Simulation summary

At the PET-OMat-S (machine-learned potential) level, VCrRu2 (space group P4/mmm, No. 123) (remark: doubtful: the cell and its end members may not have kept one structure) shows an energy relative to the composition-weighted average of VRu and CrRu in their Pm-3m forms of -21.93 meV per atom.